potassium hexabromotitanate (K2TiBr6) [Fm-3m, no. 225] by GGA-PBE → mean atomic volume 33 A^3/atom
Sc4OsSnBi2 [P4/mmm, no. 123] by r²SCAN → calculated density 8.33 g/cm³, E_compound − E_competing phases 232 meV atom⁻¹, cohesive energy 4.51 eV atom⁻¹, total DOS at the Fermi energy 0.41 per eV per atom
TiRuOsGe [F-43m, no. 216] by r²SCAN → bulk modulus B 264 GPa
sodium fluoroborate (NaBF4) [Pnma, no. 62] by r²SCAN → computed bandgap 9.0 eV
Ba4O2TeSe [P4mm] by r²SCAN+rVV10 → calculated density 5.38 g/cm³, E_compound − E_competing phases 21 meV atom⁻¹, cohesive energy 5.02 eV atom⁻¹
LiNiVF7 [C2221, no. 20] by r²SCAN+U → mean atomic volume 11 A^3/atom
TaNbN [P31m, no. 157] by GGA-PBEsol → E_f -1.1 eV atom⁻¹
Mn4O5(OH)3 [P1, no. 1] by r²SCAN+U → maximum atomic magnetic moment μ_max 3.32 μ_B, saturation magnetic polarisation Js 0.00 T, energetic preference for ferromagnetism over the lowest-lying alternative ordering -7.7 meV per magnetic atom
CeNiAl [P-62m, no. 189] by r²SCAN → E_f -0.5 eV atom⁻¹
Ag5Cl7 [P-1, no. 2], nonmagnetic calculation by HSE → computed smallest valence-to-conduction band separation at the same k-point 0.73 eV, calculated density 4.39 g/cm³
Cs5Cu4O9 [Imm2, no. 44] by r²SCAN → calculated density 4.10 g/cm³, E_compound − E_competing phases 75 meV atom⁻¹, cohesive energy 3.54 eV atom⁻¹
ThCoNi4 [Cmmm, no. 65] by r²SCAN → maximum atomic magnetic moment μ_max 1.66 μ_B, saturation magnetic polarisation Js 0.35 T, abs((N_↑ − N_↓)/(N_↑ + N_↓)) at EF 45 %, energetic preference for ferromagnetism over the lowest-lying alternative ordering 25 meV per magnetic atom